{"formula": "AgAl3Co2", "sg": "No. 8", "case": "under 3 GPa pressure", "xc": "DFT-PBE", "theoretical bandgap [eV]": 0.00}
{"formula": "MoN2V", "sg": "No. 194", "case": "using the MnMoN2 cell parameters", "xc": "DFT-HSE06", "theoretical bandgap [eV]": 0.00}
{"formula": "cubic Cl3CsPb", "sg": "No. 221", "xc": "HSE06@PBE", "theoretical bandgap [eV]": 2.63}
{"formula": "InN6Sc5", "sg": "No. 12", "case": "+1% equibiaxial strain in (100)", "xc": "DFT-HSE06", "theoretical bandgap [eV]": 1.51}
{"formula": "rock-salt LaSb", "sg": "Fm-3m", "case": "at 2 GPa", "experiment": "LaSb (NaCl type, Fm-3m) at ambient pressure: band gap 0 eV (a metal, no gap)", "xc": "AM05", "theoretical bandgap [eV]": 0.00}
{"formula": "oxyvanite (O5V3)", "experiment": "O5V3 (P2/c): optical gap 0.62 eV (298 K)", "xc": "DFT-PBEsol", "theoretical bandgap [eV]": 0.00}
{"formula": "cubic CsPbF3", "sg": "Pm-3m", "xc": "WC", "theoretical bandgap [eV]": 2.88}
{"formula": "ordered Hf0.5Zr0.5O2", "sg": "No. 14", "xc": "DFT-PBE", "theoretical bandgap [eV]": 3.77}
{"formula": "Co2IP", "sg": "No. 187", "xc": "HSEsol", "theoretical bandgap [eV]": 0.00}
{"formula": "As2Ga4NP", "sg": "No. 5", "xc": "HSE06@PBE", "theoretical bandgap [eV]": 1.22}
{"formula": "SrSn2As2", "sg": "R-3m", "case": "+1.6% biaxial strain in the (0001) plane, other dimensions held", "xc": "HSE06+D3(BJ)", "remark": "doubtful: the step to a band edge, which was taken from another method's bands, may not hold here", "theoretical bandgap [eV]": 0.00}
{"formula": "Ruddlesden-Popper Sr2HfO4", "sg": "I4/mmm", "xc": "DFT-HSE06", "theoretical bandgap [eV]": 5.22}